Simulation summary

According to MACE-MPA-0 (machine-learned potential), SrPtIn₆ (P4/mmm, No. 123) has a lowest optical-branch frequency at the BZ center (negative for an imaginary mode) of 34.35 1/cm.

At the vdW-DF-cx level, MgZr3As (Pm-3m) shows a lowest optical-branch frequency at the BZ center (negative for an imaginary mode) of -78.47 1/cm.

According to GFN1-xTB (tight binding), WZrS₄ (Cmm2, No. 35) (remark: doubtful: it relaxed to a cell whose proportions differ from the given one's by over 8%) has a lowest optical-branch frequency at the BZ center (negative for an imaginary mode) of 92.12 1/cm.

According to rigid-ion Morse (force field), ZnSiO₃ (R3̄c, No. 167) has a lowest optical-branch frequency at the BZ center (negative for an imaginary mode) of -131.1 1/cm.

According to PET-MAD-S 1.6 (machine-learned potential), RbPbRhF₆ (F4̄3m, No. 216) has a lowest optical-branch frequency at the BZ center (negative for an imaginary mode) of -109.5 1/cm.

According to EAM (force field), Co₂AgAl (P4/mmm, No. 123) has a lowest optical-branch frequency at the BZ center (negative for an imaginary mode) of 136.2 1/cm.

At the r2SCAN meta-GGA level, rhombohedral UCdO₄ (+1.5% biaxial strain in the (0001) plane) shows a lowest optical-branch frequency at the BZ center (negative for an imaginary mode) of 91.88 1/cm, a relative permittivity εr (electronic contribution, averaged over directions) of 6.319, a directionally averaged long-wavelength refractive index of 2.514 and a ne − no of -0.240.

According to PET-OMat-S (machine-learned potential), CsRbCa₂As₂ (P4mm, No. 99) has a lowest optical-branch frequency at the BZ center (negative for an imaginary mode) of 43.46 1/cm.

At the HSE06+D3 level, tetragonal CHN (I4mm, No. 107) (at 0.5 GPa) shows a lowest optical-branch frequency at the BZ center (negative for an imaginary mode) of 225.1 1/cm.

At the WC level, BaScTe₂F (P4/mmm, No. 123) shows a lowest optical-branch frequency at the BZ center (negative for an imaginary mode) of 45.55 1/cm.

At the DFT (PBEsol) level, ScTa₂Sn₄ (I4/mmm, No. 139) shows a lowest optical-branch frequency at the BZ center (negative for an imaginary mode) of -30.26 1/cm.

At the MACE-MPA-0 (machine-learned potential) level, MgCd₄S₃Se₂ (R3m, No. 160) shows a lowest optical-branch frequency at the BZ center (negative for an imaginary mode) of 24.92 1/cm.

At the DFT (PBEsol) level, IrCo₆Pt (P6̄m2, No. 187) shows a lowest optical-branch frequency at the BZ center (negative for an imaginary mode) of 94.23 1/cm.

According to DFT (PBEsol), LaAu₂Cd₂ (I4/mmm, No. 139) has a lowest optical-branch frequency at the BZ center (negative for an imaginary mode) of 54.84 1/cm.

At the DFT (PBEsol) level, Fe₃CoPd₂ (C2/m, No. 12) shows a lowest optical-branch frequency at the BZ center (negative for an imaginary mode) of 116.1 1/cm.

According to PET-OMat-S (machine-learned potential), Nb₂CoAl₄ (Cm, No. 8) has a lowest optical-branch frequency at the BZ center (negative for an imaginary mode) of 90.79 1/cm.